Within r2SCAN meta-GGA, Y4Ni2InGe4 (space group C2/m) is found to have a L* value of 76, an a* value of 0.00, a b* (CIELAB color) of 4 and a C*_ab of 4.

Within r2SCAN meta-GGA, Au5Ga2Sb2 (space group P-1) is found to have a computed electronic band gap E_g with SOC included of 0.00 eV.

Cs3CaHg2Cl9 (space group P-3m1) was studied in r²SCAN+rVV10, where its Bader volume averaged over Cs sites equals 38.3 Å³, its Bader volume averaged over Ca sites equals 12.6 Å³, its Bader volume averaged over Hg sites equals 18.9 Å³ and its Bader volume averaged over Cl sites equals 31.5 Å³.

MgTiN2 (space group I4_1/amd) was studied in r2SCAN meta-GGA, where its E_above_hull equals 38 meV/atom, its cohesive energy of the solid equals 5.52 eV atom⁻¹ and its ρ equals 4.29 g/cm³.